Calculated properties

formula; system; theory; remark; ε(0/-1) − E_VBM, 4H-SiC [eV]; 0/-1 transition level below the CBM of 4H-SiC [eV]; thermodynamic transition level ε(0/-1) relative to the valence band maximum of amorphous SiO2 [eV]; trap depth below the conduction band of amorphous SiO2, 0/-1 transition [eV]
threefold-coordinated C atom with one dangling bond and three Si neighbours, near the interface between SiO2 and 4H-SiC(11-20); 0.9 Å into the 4H-SiC from interface 1; hybrid DFT (HSE06); "one site in one model; this method failed its lab check"; 1.88; 1.25; 4.29; 3.19